{"compound": "SnSi2Ge3", "space_group": "I-4m2", "system": "neutral interstitial Si (Si_i), 54-atom cell, from the pure elements", "method": "SCAN", "remark": "doubtful: it includes the strain energy of another functional's geometry", "energy of formation [eV]": 3.53}
{"compound": "InGaBi2(001) slab", "space_group": "P-4m2", "system": "14.4 Å film", "method": "PET-OMat-S (machine-learned potential)", "specific surface energy [J/m2]": 0.17}
{"compound": "hcp Tc", "space_group": "P63/mmc", "system": "(10-10) surface, 4.7 Å film", "method": "vdW-DF", "N(E) within ~0.2 eV of EF [states/eV per atom]": 1.292}
{"compound": "rock-salt PbS", "method": "SevenNet-0 (machine-learned potential)", "K0 [GPa]": 50, "measured": "bulk modulus = 62 GPa (cubic, polycrystal, 293 K)"}
{"compound": "GeSi2N4", "space_group": "P2_1/m", "system": "neutral missing N atom (VN) (site 3 of 4), 28-atom cell, from the pure elements", "method": "GGA-PBEsol", "remark": "doubtful", "energy of formation [eV]": 5.17}
{"compound": "In2Ga3AlAs6", "space_group": "C2", "method": "GGA-PBE", "mean nearest-neighbour (NN) distance of arsenic for a coordination number of 4 [Å]": 2.552}
{"compound": "NaBiS2(11-20) slab", "space_group": "R-3m", "system": "6.1 Å film", "method": "revPBE", "IP [eV]": 4.45}
{"compound": "In5P3As2", "space_group": "I-4m2", "method": "GGA-PBE", "atomic volume [Å³/atom]": 27.6}